## Cd4SbP3 (space group Pc, no. 7), (001) slab
r²SCAN results
γ_surf: 0.5 J m⁻²

## TiSn5O12 (space group Pc), carriers: electrons
HSE06 results
smallest vertical energy difference, up to 5 eV, between the electron band and the next band near the conduction band edge in HSE06: 0.44 eV

## Tl5TiF9 (space group Pmc21)
r²SCAN results
ion-clamped dielectric constant (r²SCAN): 3.39

## Ti2NbGaH (space group P4/mmm, no. 123), (111) slab
PBEsol results
γ_surf: 2.1 J m⁻²

## InWO4 (space group Pmn21, no. 31)
r²SCAN results
calculated smallest valence-to-conduction band separation at the same k-point: 3.32 eV

## Cr3CN2 (space group P4/mmm, no. 123), (001) slab
r²SCAN results
γ_surf: 0.2 J m⁻²

## AgInS2 (space group P212121, no. 19)
r²SCAN results
net magnetization: 0.0 μB/atom

## Mg2OSe (space group Pmmn, no. 59)
r²SCAN results
formation energy: -2.2 eV/atom

## CaYTa2O3N3 (space group R3, no. 146), (10-14) slab
r²SCAN results
γ_surf: 1.6 J m⁻²

## Pd4Ag3Zn (space group P4/mmm, no. 123), spin-orbit: if heavy
phonons alone in r2SCAN, at 300 K results
intrinsic (phonon-limited) resistivity ρ_e-ph at T = 300 K (r²SCAN plus SOC correction, if any): 2.46 μΩ cm
r2SCAN electron mean free path at 300 K, including any spin-orbit correction: 49.2 nm

## MgRuSn4 (space group I4/mcm, no. 140)
r2SCAN, for the best-conducting or the mean polarisation results
remark: above a zero of ε1 at 0.60 eV that is too damped to count
lowest plasmon excitation energy (polarization-averaged or polarized along the best-conducting direction): 15.24 eV

## RbK2Bi2InS6 (space group P-3m1)
r2SCAN+rVV10 results
average volume per atom: 26 Å3/atom